Mg-Zn-In compound Mg3Zn2In (space group #65) by DFT (r2SCAN) → interband contribution to ε_2 at 3 eV 7.7, interband contribution to ε_2 at 5 eV 1.1
thortveitite-type Mg2P2O7 by DFT (r2SCAN) → E(VB) − E(VB−1) 0.18 eV
bismuth zinc cobalt oxide BiZnCoO5 (space group #14) by r2SCAN+U → average Bader volume per Bi atom 13.8 Å^3, average Bader volume per Zn atom 10.7 Å^3, average Bader volume per Co atom 9.2 Å^3, average Bader volume per O atom 15.0 Å^3
Ca-Zn-Al compound Ca2Zn12Al5 (space group #166) by DFT (r2SCAN) → unscreened free-electron (Drude) plasma energy 4.37 eV, first (lowest) plasmon energy 12.89 eV, quasi-static Q_LSPR (−ε_1/ε_2) at 633 nm 0.50, opaque-surface solar absorptance α_sol 27 %, visible light transmittance of a 10 nm film 9 %, spectral extent of optical hyperbolicity 0.00 eV